Simulation summary

Q: What does PET-MAD-S 1.6 (machine-learned potential) give for tetragonal Cs2CaMgAs2 (P-4m2)?
A: The elastic constant C44 is 11.58 GPa, the Poisson's ratio (Hill average) is 0.227, the longitudinal speed of sound in a polycrystal is 3.311 km/s, the transverse speed of sound in a polycrystal is 1.967 km/s and the elastic Debye temperature is 200.4 K.